Crystal & Space group & Case & Method & Defect formation enthalpy ΔH$_{f}$ [eV] \\
\hline
Tl$_{3}$RbI$_{4}$ & No. 65 & O$_\text{i}$[0] defect, 32-atom cell, from the pure elements & PBEsol & 0.3 \\